the reaction Al(CH3)3* → Al(CH3)2* + CH3* on Ru(0001) precovered with 11.8 F per nm², 1.02 nm² cell by harmonic transition-state theory on optB88-vdW//rev-vdW-DF2 (remark: the same calculation in rev-vdW-DF2 missed its lab check on clean surfaces' barriers; any barrier to entering the layer is left out; no saddle, as the path falls straight to the products; may be too fast, as any rise to the separated fragments isn't counted) -> log10(sr) at 300 °C, with sr the reactive sticking coefficient without blocking by the layer 0.0
reaction Mo(CH2CHCH2)Cp(CO)2* → Mo(cyclo[CCHCHCHCH])(CH2CHCH2)(CO)2* + H* on Mo(321) precovered with 10.8 NH per nm², surface cell area 1.67 nm² by harmonic transition-state theory on r2SCAN+rVV10//rev-vdW-DF2 (remark: the same calculation in rev-vdW-DF2 missed its lab check on clean surfaces' barriers; the barrier may be far too high, as the top wasn't joined to the reactant; any barrier to entering the layer is left out; no saddle, as the path falls straight to the products; may be too fast, as any rise to the separated fragments isn't counted) -> log10(sr) at 300 °C, with sr the reactive sticking coefficient without blocking by the layer -3.4
NH3* → NH2* + H* on Ir(211) already carrying 1.8 × 10¹⁴ CH2CHCH2/cm², surface cell area 1.09 nm² by harmonic transition-state theory on RPBE//rev-vdW-DF2 (remark: any barrier to entering the layer is left out) -> log10(sr) at 300 °C, with sr the reactive sticking coefficient without blocking by the layer -5.3